Simulation summary

| compound | case | theory | remark | result |
|---|---|---|---|---|
| amorphous SiO2 with 4.1 OH per nm² | (ethylcyclopentadienyl)(pyrrolyl)ruthenium adsorbed on a full inhibitor layer of (dimethylamino)trimethylsilane (bound by SiMe3(NMe2) + H* → SiC3H9* + C2H7N; 2.8 per nm²), 1.45 nm² cell | transition-state theory on HSE06-D3(BJ)//r2SCAN+rVV10 | not checked against measurements; one patch of a glass that a learned potential made; the slab has a lower form; with estimated vibrations | base-10 logarithm of the rate constant for desorption of the intact molecule in s⁻¹ at 150 °C 11.2; base-10 logarithm of the rate constant for desorption of the intact molecule in s⁻¹ at 250 °C 12.5 |
| bare Cu(111) | tricarbonyl(trimethylenemethane)ruthenium adsorbed on a full inhibitor layer of 1-hexene (bound by BuCHCH2 → C6H11* + ½ H2; 2.7 per nm²), less one molecule per cell,, 1.48 nm² cell | transition-state theory on rev-vdW-DF2//r2SCAN+rVV10 | not checked against measurements; the inhibitors move aside, over an unknown barrier; with estimated vibrations | base-10 logarithm of the rate constant for desorption of the intact molecule in s⁻¹ at 150 °C 12.6 |